First-principles data

H interstitial in amorphous InGaZnO4, N = 168 atoms, sample 4, E_F − E_CBM = 0, with respect to ½H2 by HSE (remark: a learned potential made the glass; the activation energy is too high, to judge by measurements; the highest saddle's energy is only estimated) => E_form,min + E_mig (long-range), charge +1 0.39 eV
monoclinic HfO2 (P21/c), Ir on Hf's site, net spin 0 μB at charge +1 and 1 μB at charge 0 by r²SCAN + one-dimensional multiphonon theory with HSE06 coupling (remark: the spin is unsure; a lower electronic state was found; from an extrapolated curve; other routes probably dominate; such values missed their lab check badly, and real capture can be far faster) => electron trapping cross-section at room temperature, direct multiphonon mechanism, trap charge +1 before capture 2.4e-24 cm²